Simulation summary

- tetragonal MnFeNi$_6$ (space group P4/mmm, no. 123): DFT-PBEsol density of electronic states g(E) within roughly 0.2 eV on either side of the Fermi level 0.766 states/eV per atom, spin polarization around the Fermi energy -30.00 %, maximum spin magnetic moment on a single atom 3.108 μB